DFT results

With r2SCAN+rVV10, we obtain for C7H8N2O8 (P-1) a nearest neighbours (H–O) of 0.98 Å, a nearest neighbours (C–H) of 1.08 Å, a nearest neighbours (C–O) of 1.21 Å and a nearest neighbours (C–N) of 1.33 Å.

Calculations on CaBi(BF4)F6 (P21/c) with r2SCAN yield a nearest neighbours (B–F) of 1.40 Å, a nearest neighbours (Bi–F) of 1.97 Å and a nearest neighbours (Ca–F) of 2.30 Å.

With r2SCAN+rVV10, we obtain for K3Pr3US8 (R-3m) a nearest neighbours (U–S) of 2.73 Å, a nearest neighbours (Pr–S) of 2.87 Å and a nearest neighbours (K–S) of 3.20 Å.

With r2SCAN+U, we obtain for RbCuPuCl5 (C2/c) a nearest neighbours (Cu–Cl) of 2.31 Å, a nearest neighbours (Pu–Cl) of 2.73 Å and a nearest neighbours (Rb–Cl) of 3.20 Å.

Calculations on C12H14HgN6S2 (P-1) with r2SCAN+rVV10 yield a nearest neighbours (N–H) of 1.02 Å, a nearest neighbours (C–H) of 1.09 Å, a nearest neighbours (C–N) of 1.17 Å, a nearest neighbours (C–S) of 1.63 Å and a nearest neighbours (Hg–N) of 2.20 Å.

Calculations on V3O5F (P-1) with r2SCAN+U yield a nearest neighbours (V–O) of 1.74 Å and a nearest neighbours (V–F) of 2.03 Å.

Calculations on Sc6P3Se2S (C2/m) with r2SCAN yield a nearest neighbours (Sc–P) of 2.59 Å, a nearest neighbours (Sc–S) of 2.71 Å and a nearest neighbours (Sc–Se) of 2.76 Å.

With r2SCAN, we obtain for LaY5Mg4 (P4/mmm) a nearest neighbours (Y–Mg) of 3.30 Å and a nearest neighbours (La–Y) of 3.68 Å.

Calculations on TaCrSi (Pnma) with r2SCAN yield a nearest neighbours (Cr–Si) of 2.42 Å and a nearest neighbours (Ta–Si) of 2.61 Å.

Calculations on Ti2Rh5GaB2 (P4/mbm) with r2SCAN yield a nearest neighbours (Rh–B) of 2.15 Å, a nearest neighbours (Rh–Ga) of 2.56 Å and a nearest neighbours (Ti–B) of 2.58 Å.

Calculations on Hf2ON2 (P1) with r2SCAN yield a nearest neighbours (Hf–N) of 2.06 Å and a nearest neighbours (Hf–O) of 2.08 Å.

With r2SCAN+rVV10, we obtain for C8H12O4 (P-1) a nearest neighbours (H–O) of 0.98 Å, a nearest neighbours (C–H) of 1.08 Å and a nearest neighbours (C–O) of 1.22 Å.

Calculations on LiAu5 (Cmmm) with r2SCAN yield a nearest neighbours (Li–Au) of 2.81 Å and a nearest neighbours (Au–Au) of 2.84 Å.

Calculations on NaMnS2 (Pmn21) with r2SCAN yield a nearest neighbours (Mn–S) of 2.35 Å and a nearest neighbours (Na–S) of 2.82 Å.

Calculations on Sr3Rh4Sn4 (I-43m) with r2SCAN yield a nearest neighbours (Rh–Sn) of 2.57 Å and a nearest neighbours (Sr–Sn) of 3.33 Å.

With r2SCAN+rVV10, we obtain for C18H10FeN6Ni (Pnnm) a nearest neighbours (C–H) of 1.07 Å, a nearest neighbours (C–N) of 1.16 Å, a nearest neighbours (C–C) of 1.21 Å, a nearest neighbours (Ni–C) of 1.83 Å and a nearest neighbours (Fe–N) of 1.89 Å.

With r2SCAN, we obtain for HfAsTe (Immm) a nearest neighbours (As–As) of 2.62 Å, a nearest neighbours (Hf–As) of 2.82 Å and a nearest neighbours (Hf–Te) of 2.95 Å.

Calculations on FrAlF4·2H2O (C2/c) with r2SCAN yield a nearest neighbours (O–H) of 0.99 Å, a nearest neighbours (H–F) of 1.58 Å, a nearest neighbours (Al–F) of 1.79 Å and a nearest neighbours (Fr–F) of 3.09 Å.

With r2SCAN+U, we obtain for Li3Co(BO3)2 (P-1) a nearest neighbours (B–O) of 1.34 Å, a nearest neighbours (Co–O) of 1.82 Å and a nearest neighbours (Li–O) of 1.90 Å.

With r2SCAN+U, we obtain for RbLiNpBr6 (P-31c) a nearest neighbours (Li–Br) of 2.77 Å, a nearest neighbours (Np–Br) of 2.78 Å and a nearest neighbours (Rb–Br) of 3.45 Å.

With r2SCAN+rVV10, we obtain for Pd3VSe4 (P-43m) a nearest neighbours (V–Se) of 2.37 Å and a nearest neighbours (Pd–Se) of 2.46 Å.

Calculations on Rb2K2HgP2 (R-3m) with r2SCAN+rVV10 yield a nearest neighbours (Hg–P) of 2.38 Å, a nearest neighbours (Rb–P) of 3.38 Å and a nearest neighbours (K–P) of 3.40 Å.

With r2SCAN, we obtain for ThWO4(TeO3) (P21/c) a nearest neighbours (W–O) of 1.75 Å, a nearest neighbours (Te–O) of 1.89 Å and a nearest neighbours (Th–O) of 2.36 Å.

Calculations on LaPdAu2 (Pmmn) with r2SCAN yield a nearest neighbours (Au–Au) of 2.82 Å and a nearest neighbours (La–Pd) of 2.85 Å.

With r2SCAN+rVV10, we obtain for RbAg2CuBr4 (Pmn21) a nearest neighbours (Cu–Br) of 2.41 Å, a nearest neighbours (Ag–Br) of 2.69 Å and a nearest neighbours (Rb–Br) of 3.29 Å.

With r2SCAN, we obtain for FePd4In (C2/m) a nearest neighbours (Fe–Pd) of 2.72 Å and a nearest neighbours (Pd–In) of 2.73 Å.

With r2SCAN+rVV10, we obtain for Ba6Ge2ON (P21/c) a nearest neighbours (Ba–N) of 2.71 Å, a nearest neighbours (Ba–O) of 2.74 Å and a nearest neighbours (Ba–Ge) of 3.34 Å.

With r2SCAN+rVV10, we obtain for Mg2P2Se6 (R-3) a nearest neighbours (P–Se) of 2.19 Å and a nearest neighbours (Mg–Se) of 2.74 Å.

With r2SCAN, we obtain for WNi15Al4 (P4/mmm) a nearest neighbours (Ni–Al) of 2.46 Å, a nearest neighbours (Ni–Ni) of 2.48 Å and a nearest neighbours (W–Ni) of 2.51 Å.

With r2SCAN, we obtain for YPd5Al (P4/mmm) a nearest neighbours (Pd–Al) of 2.50 Å and a nearest neighbours (Y–Pd) of 2.88 Å.

Calculations on HfTaCo (Fmmm) with r2SCAN yield a nearest neighbours (Co–Co) of 2.59 Å, a nearest neighbours (Ta–Co) of 2.61 Å and a nearest neighbours (Hf–Co) of 2.66 Å.

Calculations on SrGaNbO5 (C2/c) with r2SCAN yield a nearest neighbours (Ga–O) of 1.84 Å, a nearest neighbours (Nb–O) of 1.96 Å and a nearest neighbours (Sr–O) of 2.48 Å.